Simulation summary

Fm-3m Ar(111) on I4/mmm Ca4P2O(001) was studied in r2SCAN+rVV10, where its work of separation equals 0.129 J/m², its shortest distance across equals 3.48 Å and its interface dipole equals -0.338 eV. Within r2SCAN+rVV10 with HSE06 band edges, Pnma SnS(100) on Cmc21 Ag5SbS4(010) is found to have a valence offset (film less substrate) of 1.19 eV and a conduction offset (film less substrate) of 0.940 eV. Within r2SCAN+U, K2Fe2SiO6 (P43) is found to have a computed band gap of 3.38 eV. Within r2SCAN+rVV10, an Ir(001) coating on Ga2O3(010) (β-gallia structure) (remark: this method failed a lab check: a work of adhesion's change between two substrates) is found to have a work of separation of 2.48 J/m², a work of adhesion (at most twice the metal's surface energy) of 2.48 J/m² and a contact angle of 108 degrees. Within r2SCAN+rVV10, a hexagonal AuSn(10-10)/cubic BaSnO3(110) junction, lattice match 2 is found to have a shortest distance across of 2.03 Å and an interface dipole of -0.124 eV. Within r2SCAN+rVV10, HgCdS2 (Pna21) is found to have an energy of formation of -0.49 eV/atom. Within r2SCAN+rVV10, F-43m ZnS(100) on R-3m B6O(01-12) is found to have a work of separation of 2.53 J/m², a shortest distance across of 1.91 Å and an interface dipole of -1.06 eV. Within r²SCAN, DyScP2 (R-3m) is found to have a shear modulus of 67 GPa and a Young's modulus of 163 GPa. GeMoO4 (C2/m) was studied in PBEsol, where its density equals 6.34 g/cm³, its energy above competing phases equals 30 meV/atom and its states at Fermi level equals 0.19 per eV per atom. a tetragonal SnO2(110)/cubic Si(111) junction, lattice match 4 was studied in r2SCAN+rVV10, where its work of separation equals 3.01 J/m², its shortest distance across equals 1.69 Å and its interface dipole equals 0.931 eV. a cubic TiN(100)/rock-salt MgO(100) junction, lattice match 2 was studied in r2SCAN+rVV10, where its shortest distance across equals 2.70 Å and its interface dipole equals 0.392 eV. Within r2SCAN+rVV10, a X1-La2SiO5(100)/cubic BeS(110) junction is found to have a work of separation of 0.782 J/m², a shortest distance across of 1.54 Å and an interface dipole of -1.80 eV.